Computed values

| Formula | Case | Functional | Remark | Solute segregation energy to the lowest-energy site from a substitutional site in bulk Ru (negative if bound) [eV] |
|---|---|---|---|---|
| hcp-Ru STGB (112̄4)[11̄00] with Ag solute | solute coverage of one atom per 0.65 nm² | RPBE | the same calculation in r2SCAN missed its lab check | -1.19 |